Calculated properties

Compound & Case & Method & Remark & Reaction energy from the separated reactants to the adsorbed products [eV] \\
\hline
amorphous HfO$_2$ surface bearing 6.7 OH groups per nm² & reaction HfCl4 → HfCl3* + Cl* at a full inhibitor layer of FC6H4NH2 (bound by FC6H4NH2 + OH* → C6H5NF* + H2O; 3.3 per nm²), 1.19 nm² cell & r2SCAN+rVV10 & not checked against measurements; one patch of a glass that a learned potential made & -1.82 \\